{"formula": "Al3As2Sb", "sg": "P3m1", "case": "(11-20) facet, 4.1 Å film", "xc": "PBE", "ionization potential [eV]": 5.4}
{"formula": "Ir3Pd2Ni3Si4", "sg": "Pm", "xc": "SevenNet-0 (machine-learned potential)", "formation energy [eV/atom]": -0.6}
{"formula": "Sn3S2Se4", "sg": "C2/m", "case": "sheet, 1 layer", "xc": "PET-OMat-S+D3(BJ) (machine-learned potential)", "formation energy [eV/atom]": -0.3}
{"formula": "SnPt2Se6", "sg": "P-3m1", "case": "Se_Sn^0, 36-atom cell, from the pure elements", "xc": "r2SCAN+rVV10", "remark": "doubtful: it includes the strain energy of another functional's geometry", "formation energy [eV]": 1.8}
{"formula": "HfZr2N3", "sg": "P-3m1", "case": "(10-10) facet, 11.0 Å film", "xc": "PET-OMat-S (machine-learned potential)", "surface energy [J/m2]": 2.3}
{"formula": "MgCdSe2O8", "sg": "C2/m", "xc": "MACE-MPA-0 (machine-learned potential)", "shear modulus (Hill average) [GPa]": 29.54, "Young's modulus (Hill average) [GPa]": 74.78, "highest zone-centre vibration of the computed cell [cm⁻¹]": 874.1, "energy of mixing from MgSeO4 and CdSeO4 in the Cmcm structure [meV/atom]": -1.478, "Poisson's ratio (Hill average)": 0.266, "longitudinal speed of sound in a polycrystal [km/s]": 4.712}
{"formula": "LiOH", "sg": "P4/nmm", "case": "Mg_Li, 1 in 16", "xc": "vdW-DF-cx", "remark": "doubtful: it includes the strain energy of another functional's geometry", "substitution energy [eV]": 1.5}
{"formula": "alpha-GeTe", "sg": "R3m", "case": "(11-20) facet, 8.3 Å film", "xc": "LDA", "electron affinity [eV]": 4.1, "expt.": "GeTe (R3m): electron affinity = 4.2 eV (2e+20 carriers per cm³, from Al-Al2O3-GeTe junction, tunnelling)"}
{"formula": "ordered W0.5Mo0.5N", "sg": "P3m1", "case": "(11-20) facet, 4.2 Å film", "xc": "PBE", "work function [eV]": 3.9}
{"formula": "Zr4CAs4", "sg": "I4/mmm", "xc": "PBEsol", "remark": "without LO-TO splitting", "highest zone-center phonon [cm-1]": 370}
{"formula": "NbTa3O8", "sg": "P4/mmm", "xc": "PBE", "remark": "doubtful", "density of states within about 0.4 eV of the Fermi level [states/eV per atom]": 0.870}
{"formula": "TiVGeSi3", "sg": "C2", "case": "(100) facet, 8.3 Å film", "xc": "PET-OMAD-S (machine-learned potential)", "surface energy [J/m2]": 1.9}
{"formula": "PtCdPb", "sg": "F-43m", "case": "(110) facet, 9.2 Å film", "xc": "PBEsol", "mean distance to the nearest neighbour [Å]": 2.758, "distance between the film's outermost nuclei [Å]": 7.165, "shortest distance between two atoms [Å]": 2.695}
{"formula": "GaAl2Sb3", "sg": "P3m1", "case": "v_Sb^0 (next to 3 Al and 1 Ga), 24-atom cell, from the pure elements", "xc": "PET-OMat-S (machine-learned potential)", "formation energy [eV]": 3.0}
{"formula": "In2GaAlN4", "sg": "P3m1", "case": "v_Ga^0, 32-atom cell, from the pure elements", "xc": "SevenNet-l3i5+D3(BJ) (machine-learned potential)", "formation energy [eV]": 7.6}
{"formula": "hcp Al", "sg": "P63/mmc", "case": "(0001) facet, 9.4 Å film", "xc": "PBE", "work function [eV]": 4.0, "expt.": "Al (Fm-3m): work function = 4.2 eV (average value)"}
{"formula": "InGaAsSb", "sg": "R3m", "case": "(11-20) facet, 6.5 Å film", "xc": "r2SCAN", "surface energy [J/m2]": 0.4}
{"formula": "Pb4SnS2Te3", "sg": "C2/m", "case": "neutral S-on-Te antisite (site 1 of 2), 30-atom cell, from the pure elements", "xc": "PET-MAD-S 1.6 (machine-learned potential)", "formation energy [eV]": -0.3}
{"formula": "SnPb5Ge6Si8", "sg": "Pm", "xc": "PET-MAD-S 1.6 (machine-learned potential)", "shear modulus (Hill average) [GPa]": 29.28, "Young's modulus (Hill average) [GPa]": 75.01, "highest zone-centre vibration of the computed cell [cm⁻¹]": 459.9, "energy of mixing from Sn3Ge3Si4 and Pb3Ge3Si4 in the Cm structure [meV/atom]": -1.266, "Poisson's ratio (Hill average)": 0.281, "longitudinal speed of sound in a polycrystal [km/s]": 4.129}
{"formula": "InGaAl2N4", "sg": "Pm", "case": "Ga_Al^0 (site 1 of 2), 32-atom cell", "xc": "r2SCAN", "theoretical widest gap near the Fermi level [eV]": 2.250, "theoretical gap between filled and empty levels [eV]": 2.250}
{"formula": "In2AlP2Sb", "sg": "I4mm", "case": "(100) facet, 5.6 Å film", "xc": "SevenNet-0 (machine-learned potential)", "surface energy [J/m2]": 0.4}
{"formula": "C", "sg": "R-3", "case": "(10-11) surface, 10.3 Å film, hydrogen-capped", "xc": "PBE", "electron affinity [eV]": 0.4}
{"formula": "Fe2CoNi", "sg": "Cmcm", "xc": "PBEsol", "lattice constant a [Å]": 5.275, "lattice constant b [Å]": 8.202, "lattice constant c [Å]": 4.046, "density [g/cm³]": 8.700, "mean distance to the nearest neighbour [Å]": 2.387, "shortest distance between two atoms [Å]": 2.381}
{"formula": "Cs3HBr2", "sg": "P-6m2", "case": "(11-20) facet, 4.9 Å film", "xc": "HSE06@PBE", "electron affinity [eV]": 1.0}